First-principles data

reaction Ru(cyclo[C(CH2CH2)CHCHCHCH])(dmpd)* → Ru(dmpd)* + cyclo[C(CH2CH2)CHCHCHCH]* on Ru(10-11), dmpd: 2,4-dimethylpentadienyl by rev-vdW-DF2 (remark: this method missed its lab check) => activation energy from the adsorbed reactant 0.27 eV